With r2SCAN+rVV10, we obtain for YSe2Cl2 (No. 12) a Bader partial charge averaged over Y sites of 2.07 e, a Bader partial charge averaged over Se sites of -0.30 e and a Bader partial charge averaged over Cl sites of -0.74 e.
Calculations on RuP3O9 (P-1) with r2SCAN meta-GGA yield a Bader partial charge averaged over Ru sites of 1.72 e, a Bader partial charge averaged over P sites of 3.88 e and a Bader partial charge averaged over O sites of -1.48 e.
Calculations on Ba2Ag4Au3In (No. 115) with r2SCAN meta-GGA yield a Bader partial charge averaged over Ba sites of 1.34 e, a Bader partial charge averaged over Ag sites of -0.19 e, a Bader partial charge averaged over Au sites of -0.74 e and a Bader partial charge averaged over In sites of 0.32 e.
With r2SCAN meta-GGA, we obtain for Nb3V8Ru (No. 160) a Bader partial charge averaged over Nb sites of 0.53 e, a Bader partial charge averaged over V sites of -0.02 e and a Bader partial charge averaged over Ru sites of -1.41 e.